First-principles data

Compound  Symmetry  System  Theory  Remark  Result
tetragonal Ni₁₅Sn₄Sb  P4/mmm  -  HSE06  doubtful: the average over energy may be far from the value at the Fermi level itself, and can even change the other way  average DOS within approximately ±0.4 eV of the Fermi level 0.302 states/eV per atom
Sc6PtTe2  P-62m  (10-10) surface, 6.7 Å film  LDA  doubtful: it includes the strain energy of another functional's geometry  E_surf 1.13 J m-2